First-principles data

Calculations on TaNbCH [P3m1] with r²SCAN yield a work of adhesion at the interface with Mg(0001) calculated with the r2SCAN functional of 3.01 J m-2 and a ratio of work of adhesion to work of cohesion for the interface with Mg(0001) (DFT-r2SCAN) of 2.46.